Computed values

Calculations on the reaction H2O(g) → OH* + H* (dissociative adsorption) at two neighbouring top atoms (bare Si and bare Si) on otherwise H-covered Si(111) (1.15 nm² cell) with r²SCAN+rVV10 yield a ZPE correction to the activation barrier, relative to the adsorbed state of -0.12 eV, a change in the transition-state energy on including ZPE, versus separated reactants of -0.04 eV, a zero-point energy correction to the adsorption energy before reaction of 0.08 eV and a ZPE(product) − ZPE(separated reactants) of 0.01 eV.